Simulation summary

Cs2Al2GeTeO9 (space group P2_1/m)
functional: HSE06
remark: without LO-TO splitting
highest optical phonon frequency at Γ: 961 1/cm